DFT results

Compound & Symmetry & Functional & Formation energy [eV per atom] & expt. \\
\hline
Nb2O5 & Pmmn & r2SCAN+rVV10 & -2.91 & Nb2O5 (Ta2O5 type): formation enthalpy -1904 kJ/mol (298 K) \\